First-principles data

crystal & space group & case & functional & remark & result \\
\hline
ordered InBr0.5I0.5 & #38 & two-dimensional (2D) nanosheet, 2-layer stack & rev-vdW-DF2 & doubtful & hole effective mass m_h* harmonically averaged over directions 0.329 m₀ \\
ordered Na0.5Li0.5TaO3 & #146 & - & AM05 & - & hole effective mass m_h* harmonically averaged over directions 2.490 m₀ \\
Sn3SSe5 & #8 & two-dimensional (2D) nanosheet, 1-layer & LDA & - & hole effective mass m_h* harmonically averaged over directions 0.381 m₀ \\
Na2SbPN4 & #82 & - & PBEsol & - & hole effective mass m_h* harmonically averaged over directions 1.633 m₀; VRH shear modulus G 49.79 GPa; E_Hill 126.5 GPa; ω_max(Γ) of the simulation cell 903.3 cm-1; NaPN2–NaSbN2 mixing energy (I-42d endmembers as reference) 11.21 meV per atom; Poisson's ratio (Hill) 0.271 \\
AlScO3 & #155 & - & PBEsol & doubtful & hole effective mass m_h* harmonically averaged over directions 1.742 m₀ \\
Pb6Te2SSe3 & Cm & - & PBE & - & hole effective mass m_h* harmonically averaged over directions 0.396 m₀; Pb2SSe–Pb2TeSe mixing energy (Cm endmembers as reference) 8.709 meV per atom; VRH shear modulus G 13.35 GPa; E_Hill 33.96 GPa; ω_max(Γ) of the simulation cell 187.3 cm-1; Poisson's ratio (Hill) 0.272 \\
Ti4PdPt3Sn3Si & #160 & - & PBEsol & - & hole effective mass m_h* harmonically averaged over directions 0.771 m₀; Ti4PdPt3Sn4–Ti4PdPt3Si4 mixing energy (P-43m endmembers as reference) 12.77 meV per atom \\
Al3GaSb2As2 & Cmm2 & - & revPBE & - & hole effective mass m_h* harmonically averaged over directions 0.126 m₀; Al3GaSb4–Al3GaAs4 mixing energy (P-43m endmembers as reference) 31.64 meV per atom \\
PbHg2Zn3Se6 & #8 & - & PBE & doubtful & hole effective mass m_h* harmonically averaged over directions 0.608 m₀ \\
HfZrS2Se2 & Cm & - & PBE+D3(BJ) & - & hole effective mass m_h* harmonically averaged over directions 0.292 m₀ \\
SnBiSbTe4 & #160 & - & r2SCAN & - & hole effective mass m_h* harmonically averaged over directions 0.069 m₀ \\
Ba2GaVO6 & #225 & - & PBEsol & doubtful & hole effective mass m_h* harmonically averaged over directions 1.252 m₀ \\
Th4O4Se3S & #107 & - & r2SCAN+D3(BJ) & - & hole effective mass m_h* harmonically averaged over directions 0.387 m₀ \\
ordered Hf0.5Zr2.5SiO8 & #119 & - & r2SCAN & doubtful & hole effective mass m_h* harmonically averaged over directions 3.025 m₀ \\
InSbSe3 & #160 & - & PBE+D3(BJ) & - & hole effective mass m_h* harmonically averaged over directions 0.374 m₀ \\
bulk Janus 3R-MoSSe & - & two-dimensional (2D) nanosheet, 2-layer stack & LDA & - & hole effective mass m_h* harmonically averaged over directions 1.019 m₀ \\